DFT results

ordered InP₀.₇₅Sb₀.₂₅, (112̄0)-oriented film, ≈11-Å-thick layer, film plane {110} in the underlying cubic frame, outermost Sb exchanged for Bi
functional: DFT (r2SCAN)
ionization energy: 4.91 eV

bcc Au, titanium at a substitutional site (Ti_Au), 1 in every 32 substituted
functional: MACE-MPA-0 (machine-learned potential)
substitution energy: -0.91 eV

AlBiS₂ [P2/c, No. 13]
functional: DFT (r2SCAN)
shortest distance between two atoms: 2.405 Å

Mn₃FeC₄ [Pmm2, No. 25]
functional: MACE-MPA-0 (machine-learned potential)
energy of formation: 0.19 eV/atom

Ba₆ZrO₈ [Fm3̄m, No. 225]
functional: DFT (r2SCAN)
bulk modulus: 80 GPa

double perovskite Sr₂FeMoO₆ [I4/m, No. 87]
functional: DFT (PBEsol)
density of states within about 0.4 eV of the Fermi level: 0.206 states/eV per atom
spin polarisation near the Fermi level: -79.54 %
largest spin moment on one atom: 3.607 μB

VPd₉Sn₂ [P4/mmm, No. 123], indium incorporated on the tin sublattice (In_Sn), 1 in every 4 substituted
functional: AM05
remark: doubtful
net spin moment of the cell: 1.272 μB

PbGeSi₁₆C₂ [Cm, No. 8]
functional: DFT (PBEsol)
remark: doubtful: the cells may differ in a second way, such as a distortion that only some of them made, so their differences needn't come from the stated change
mean distance to the nearest neighbour: 2.218 Å

Ga₂AlP₂Sb [Cm, No. 8]
functional: MACE-MPA-0+D3(BJ) (machine-learned potential)
remark: without LO-TO splitting
top optical phonon: 423 cm-1

Zr₂Ni₂Li [P4/mbm, No. 127]
functional: SevenNet-l3i5 (machine-learned potential)
energy of formation: -0.30 eV/atom

Y2Zr2N3 [C2/m]
functional: DFT (r2SCAN)
density of states within about 0.4 eV of the Fermi level: 0.368 states/eV per atom
shear modulus (Hill average): 106.0 GPa
Young's modulus (Hill average): 260.0 GPa
Poisson's ratio (Hill average): 0.227

RuNi₄Al₅ [P4/m, No. 83], neutral antisite ruthenium on the nickel sublattice (Ru_Ni), 30-atom host supercell
functional: HSEsol
density of states within about 0.4 eV of the Fermi level: 0.316 states/eV per atom

Ba2CuF6 [Cmce], neutral F vacancy (5-fold site), 36-atom cell, from the pure elements
functional: r²SCAN+D3(BJ)-ATM
remark: doubtful: it includes the strain energy of another functional's geometry
defect formation energy: 4.15 eV

TaMo₆ [R3̄, No. 148], niobium incorporated on the tantalum sublattice (Nb_Ta), 1 in every 5 substituted
functional: DFT (PBEsol)
density of states within about 0.4 eV of the Fermi level: 0.555 states/eV per atom

Tl₂ReBr₆ [C2/m, No. 12]
functional: DFT (LDA)
remark: not the ground state
largest spin moment on one atom: 2.282 μB

Ba₂IrZn₆ [P3̄m1, No. 164]
functional: DFT (PBEsol)
energy of formation: -0.14 eV/atom

CdZn2STe2 [I-4m2], (100) surface, 6.3 Å film
functional: r²SCAN+D3(BJ)-ATM
computed smallest direct gap: 1.471 eV

Zr₂PdAl [P4/mmm, No. 123], tantalum incorporated on the zirconium sublattice (Ta_Zr), 1 in every 16 substituted
functional: DFT (PBEsol)
substitution energy: 0.66 eV

Mg₂AgGaSeS₃ [Cm, No. 8]
functional: hybrid DFT (HSE06)
mean distance from S to its 4 nearest neighbours: 2.444 Å
mean distance from Se to its 4 nearest neighbours: 2.547 Å

GSO (Gd₂SiO₅), arsenic incorporated on the silicon sublattice (As_Si), 1 in every 4 substituted
functional: BEEF-vdW
net spin moment of the cell: 57 μB
largest spin moment on one atom: 6.771 μB

Y₃PdIn₅ [P31m, No. 157], neutral antisite yttrium on the indium sublattice (Y_In) (9-fold site), 27-atom host supercell
functional: DFT (r2SCAN)
density of states within about 0.4 eV of the Fermi level: 0.449 states/eV per atom

SrRhO₆At(112̄0) slab [P312, No. 149], 5.4-Å-thick slab
functional: PET-MAD-S 1.6 (machine-learned potential)
surface energy: 0.77 J/m2

MgSc₂Co [P4/mmm, No. 123]
functional: DFT (LDA)
density of states within about 0.2 eV of the Fermi level: 0.850 states/eV per atom
spin polarisation near the Fermi level: -3.06 %
largest spin moment on one atom: 0.284 μB

Ag₃Sn(0001) slab [P6₃/mmc, No. 194], 9.5-Å-thick slab
functional: hybrid DFT (HSE06)
density of states within about 0.2 eV of the Fermi level: 0.219 states/eV per atom

SbSeO, sulfur incorporated on the antimony sublattice (S_Sb) in a sheet, 1 in every 10 substituted
functional: DFT (PBEsol)
remark: doubtful
ionization energy: 4.82 eV

CoAlGe [P4/nmm]
functional: hybrid DFT (HSE06)
density of states within about 0.4 eV of the Fermi level: 0.426 states/eV per atom

Ba₃LaSn₂O₉ [P3̄m1, No. 164]
functional: hybrid DFT (HSE06)
density of states within about 0.4 eV of the Fermi level: 0.621 states/eV per atom

Pd₂AgZn₆(101̄0) slab [P6̄2m, No. 189], 19.2-Å-thick slab
functional: r²SCAN+SOC
remark: doubtful: it includes the strain energy of another functional's geometry
surface energy: 1.24 J/m2

ordered Ba₀.₅Ca₀.₅O(010) slab [Pnma, No. 62], 7.3-Å-thick slab
functional: DFT (r2SCAN)
ionization energy: 2.91 eV

Mg₂HgZnS₄(112̄0) slab [P3m1, No. 156], 9.9-Å-thick slab
functional: SG4
computed smallest direct gap: 1.821 eV

RbMgCrF₆ [P312, No. 149]
functional: hybrid DFT (HSE06)
volume: 16.3 Å³/atom

YZnAl [P-62m]
functional: DFT (PBEsol)
density of states within about 0.4 eV of the Fermi level: 0.475 states/eV per atom